According to r2SCAN, trigonal LaYRu2Ga2 (space group P-3m1) has a formation enthalpy of -0.5 eV atom⁻¹. At the r2SCAN level, a random solid solution of Ta2B0.5Co0.5 (space group I4/mcm) shows a formation enthalpy of -0.3 eV atom⁻¹. According to r2SCAN, a random solid solution of Ca0.25Sr0.75Ta2O6 (space group Pnma) has a formation enthalpy of -3.3 eV atom⁻¹. At the r2SCAN+rVV10 level, a random alloy of Ge0.75Cu0.25Se (space group Pnma) (remark: The cell didn't keep the structure that is given, since its atoms moved up to 1.3 Å from their sites, so its values are those of a distorted form) shows a formation enthalpy of -0.1 eV atom⁻¹. According to r2SCAN, orthorhombic ordered Sn0.75Ge0.25O2 (space group Immm) has a formation enthalpy of -1.8 eV atom⁻¹. At the r2SCAN level, orthorhombic Cu2GeSe3 (space group Imm2) shows a formation enthalpy of -0.3 eV atom⁻¹. Experiment gives it a formation enthalpy of -173.9 kJ/mol (298 K, EMF). At the r2SCAN level, a random solid solution of Al3CoC3 (space group R-3m) shows a formation enthalpy of 0.1 eV atom⁻¹. At the r2SCAN level, tetragonal BeZnSi2As4 (space group I-4) shows a formation enthalpy of -0.3 eV atom⁻¹. At the r2SCAN level, a random solid solution of Lu0.75Sc1.25O3 (space group Ia-3) shows a formation enthalpy of -3.8 eV atom⁻¹. According to r2SCAN+rVV10, a random solid solution of Pt0.067Ge0.933Te (space group R3m) has a formation enthalpy of 0.0 eV atom⁻¹. At the r2SCAN+rVV10 level, a random solid solution of V0.25Bi1.75Te3 (space group R-3m) shows a formation enthalpy of -0.3 eV atom⁻¹. At the r2SCAN+rVV10 level, triclinic Hg(PF6)I (space group P1) shows a formation enthalpy of -2.3 eV atom⁻¹.